Computed values

compound  space group  system  functional  remark  result
atomic F on the stepped (211) facet of Rh  -  the most weakly bound atom of an adsorbed layer of 5.6 F atoms/nm² (4 per cell), with the others left on the surface, most stable site  rev-vdW-DF2  -  vertical offset of F above the highest atoms of the clean substrate 0.97 Å; F–Rh nearest-neighbour distance 2.14 Å; r(F···F) to the closest other F in the layer 3.16 Å; partial charge on F from Bader analysis -0.58 e
isolated W adatom on one Pt layer pseudomorphic with Ir(111)  -  -  r2SCAN+rVV10  the added element's arrangement is assumed  distance to the closest Pt atom at the transition state for the easiest surface hop 2.34 Å; transition-state height above the clean surface's topmost atom, for the lowest-barrier hop 1.73 Å; q_Bader(TS), lowest-barrier hop 0.98 e; abs(m_s) of the adatom from Hirshfeld partitioning, saddle point of the lowest-barrier hop 0.82 μB
4H-SiC  P63mc  As on Si's site next to interstitial C, 4H polytype, charge -1, C1 symmetry, local vibrational mode: the 2nd highest of 2  HSE06 at r2SCAN's lattice  -  harm. freq. 1026 cm⁻¹
W(110) (clean surface)  -  C atom (in CH3O; bonded to 3 H and O) of reacted Si(nPr)(OMe)3 (split into C5H13O2Si (on W) and CH3O (on W)), coverage 0.67 per nm²  PBEsol ΔSCF on r2SCAN+rVV10 geometries  not checked against measurements; other products may be lower  core-level C 1s binding-energy shift (relative to C bonded to 3 H and O in gaseous Si(nPr)(OMe)3, a mean over 3 such atoms, after adding the adsorbate-free surface's work function) -1.27 eV
hydroxylated bixbyite Y2O3(111), with 3.1 bridging OH per nm²  -  Si atom (in C3H9Si; bonded to 3 C, and to O of the surface) of reacted SiMe3Cl (split into C3H9Si (on O) and Cl (on Y)), coverage 0.52 per nm²  r2SCAN ΔSCF on r2SCAN+rVV10 geometries  its lab check passed, but had no case like this; other products may be lower  Si 2p3/2 BE (vs. E_vac of the adsorbate-free surface, one-point calibration to experiment) 104.64 eV
amorphous oxide of Ga and Zn in the atomic ratio 2:1  -  Ga atom (bonded to 4 O at 1.85 to 1.87 Å), defect-free, quenched sample 6  DFT-r2SCAN  such values missed their lab check; a learned potential made the glass  gallium-71 quadrupolar coupling C_Q 6.7 MHz; electric field gradient asymmetry parameter 0.32
one additional O atom incorporated in an amorphous Ti60Ni40 matrix  -  in one cell, at the highest saddle of the easiest endless path, with nearby atoms Ti 1.90, Ni 1.97, Ti 1.99, Ti 2.07 Å away, without zero-point energy  PBEsol on rescaled r2SCAN geometries  not checked against measurements; for H in metallic glasses such barriers are mostly above the measured ones; a learned potential made the glass  per-atom permeation barrier with respect to gaseous triplet O2 -3.34 eV; activation energy for diffusion 2.46 eV
amorphous SiO2 surface carrying 4.1 × 10¹⁴ OH/cm²  -  band of the Si-O stretch of OH bonded to Si (mixed with the bend of OH bonded to Si; motion of the slab's own bonds; the higher in wavenumber of 2 such; one mode per cell) at the reacting site before the step O-SiHCl2* + H2O → O-SiHCl(OH)* + HCl (earlier: SiHCl3 binds at O-H and loses Cl as HCl), 1.5 nm² cell  r2SCAN+rVV10  one small patch, and a learned potential made the glass  average length of the bonds undergoing the stretching vibration 1.594 Å; longitudinal interatomic force constant (Cartesian IFC) of the bond 32.4 eV/Å²; participation of the named motion in the band 51 %
Ga7AlAs8  F-43m  iridium-for-gallium substitution, an ordered alloy, on the 4a site with 4 As neighbours at a mean 2.46 Å  DFT-HSE06  -  minimum Ir–As interatomic distance in charge state +2 2.36 Å; iridium displacement from the lattice site in the +2 charge state 0.06 Å; minimum Ir–As interatomic distance in charge state +1 2.37 Å; iridium displacement from the lattice site in the +1 charge state 0.02 Å; minimum Ir–As interatomic distance in charge state 0 2.37 Å; iridium displacement from the lattice site in the 0 charge state 0.17 Å
the gas-phase reaction MoH2Cp2 + SiCl(OSiH3)3 → MoHCp2Cl + SiH(OSiH3)3  -  second reactant: a molecular model of a chloride; surface modeled: silica  ωB97X-D3(BJ)  -  entropy of activation at 298 K and 1 bar (singlet pathway, from separated reactants) -213.3 J/(mol K); zero-point vibrational energy contribution to the enthalpy of activation from separated reactants along the singlet path 7.5 kJ mol⁻¹
Ti substituting for Cu at the coincidence interface of Al-terminated θ-CuAl2(001) with Ti(0001)  -  substituting for Cu 2.3 Å from the interface plane, one solute atom per 1.08 nm², matched at 3:15 surface cells, rotated by 15°, Ti strained by 0.1% and -3.6%  DFT-r2SCAN  not checked against measurements; an idealized interface, with no sites tried inside the Ti; the partner has distorted; the host has moments that may be an artifact; the interface was relaxed in a higher electronic state  segregation energy relative to a substitutional site in bulk CuAl2 (negative = favorable segregation) -0.71 eV
RuCl2(CO)3 adsorbed on Al-terminated RuAl(100) precovered with 13.0 H per nm²  -  1.07 nm² cell  RPBE//rev-vdW-DF2  the same calculation in rev-vdW-DF2 missed its lab check on clean surfaces; the layer rearranges into a higher form than its reference, and a lower one may exist; it may split as it lands  adsorbate binding energy (negative = attractive) -2.98 eV
RhSi  Pnma  free-standing [001] NW (diameter 0.84 nm), 26 atoms per repeat, as Rh13Si13  DFT-r2SCAN  this method missed its lab check on elements' work functions; partly reconstructed from the ideal cut  work function 4.67 eV
reaction Zr(CH3CH(CH2)CH3)F3* + H* → ZrF3* + CH3CH(CH3)CH3* on Al-terminated D023-ZrAl3(110)  -  -  rev-vdW-DF2  this method missed its lab check  activation barrier from reactants adsorbed at infinite separation 1.35 eV
wurtzite ZnO  P63mc  complex formed by a fluorine-for-oxygen substitution and a hydrogen interstitial defect, net spin 1 μB at charge +1 and 0 μB at charge 0  DD-r2SCAN  one charge is never the lowest (negative U); the pair isn't bound at some charges; one vibration describes it poorly; from an extrapolated curve; such barriers missed their lab check, and real ones can be far lower  classical barrier for hole capture at charge state 0 (configuration-coordinate diagram) 0.02 eV
gas-phase ligand exchange NbCp(CO)4 + AlH3 → NbH(CO)4 + AlH2Cp  -  -  ωB97M-V//ωB97X-D3(BJ)  not checked against measurements  TS enthalpy at 298 K relative to separated reactants (singlet pathway, step 1 of 2) 61.1 kJ mol⁻¹